DFT results

At the HSE06 with spin–orbit coupling level, full-Heusler Ru2TiGe shows an electron density of states mass of 1.0 m_e, an effective density of conduction states at 300 K of 2.7e+19 per cm³, a hole mass of 0.23 m_e, a hole density of states mass of 0.40 m_e and an effective density of valence states at 300 K of 6.4e+18 per cm³.
According to r2SCAN, Th3Pt [No. 63] has an interband ε2 (0.5 eV) of 135, an interband ε2 (0.75 eV) of 109, an interband ε2 (1 eV) of 70, an interband ε2 (1.25 eV) of 50, an interband ε2 (1.5 eV) of 41 and an interband ε2 (2 eV) of 27.
At the r2SCAN level, ScHfGa4 [Immm] shows a states at the Fermi level per eV per atom of its element (Sc 3d) of 0.49, a states at the Fermi level per eV per atom of its element (Hf 5d) of 0.44, a states at the Fermi level per eV per atom of its element (Ga 4s) of 0.038 and a states at the Fermi level per eV per atom of its element (Ga 4p) of 0.12.
According to r2SCAN, HfPdAg [No. 63] has a reflectance (450 nm) of 44 %, a reflectance (550 nm) of 44 %, a reflectance (633 nm) of 42 % and a reflectance (650 nm) of 41 %.